## a (111) superlattice of perovskite SrTiO3 and BaZrO3, 2 and 2 cation planes in turn, stress-free, space group P1, pseudocubic axes a ≤ b ≤ c
DFT-LDA results
remark: the same calculation in PBEsol on the r2SCAN+rVV10 structure missed its lab check
ε∞ along a: 5.53
bb component of the electronic dielectric tensor: 5.54
optical-frequency dielectric constant for E ∥ c: 5.59